Within the Boltzmann equation for a metal (on r2SCAN's electron-phonon coupling, with PBEsol's spin-orbit correction), lanthanum platinum borocarbide [I4/mmm] is found to have an electron MFP at 300 K (r²SCAN, incl. SOC correction if any) of 4.8 nm, a ρ$_{ph}$(300 K) from r2SCAN with any SOC correction of 39.05 uOhm cm, a line resistivity at 8 nm linewidth and 300 K (square cross-section, r2SCAN with any spin-orbit coupling correction) of 51.4 uOhm cm, a r2SCAN Drude scattering time τ of electrons at 300 K, including any SOC correction of 6.7 fs, a ratio of the resistivity along the least conductive direction to that along the most conductive of 1.36 and a phonon contribution to the resistivity at T = 300 K along the best-conducting axis of 35.64 uOhm cm.
ZrTa$_{2}$B$_{4}$ [Immm] was studied in the Boltzmann equation for a metal (on r2SCAN's electron-phonon coupling, with PBEsol's spin-orbit correction), where its electron MFP at 300 K (r²SCAN, incl. SOC correction if any) equals 24.5 nm, its intrinsic (phonon-limited) resistivity ρ at 300 K equals 12.14 uOhm cm, its line resistivity at 8 nm linewidth and 300 K (square cross-section, r2SCAN with any spin-orbit coupling correction) equals 34.9 uOhm cm, its r2SCAN Drude scattering time τ of electrons at 300 K, including any SOC correction equals 31.3 fs, its ratio of worst-direction to best-direction resistivity in r2SCAN, after any SOC correction equals 1.29 and its electrical resistivity due to phonon scattering at 300 K in the direction of highest conductivity (r²SCAN plus any spin-orbit coupling correction) equals 10.55 uOhm cm.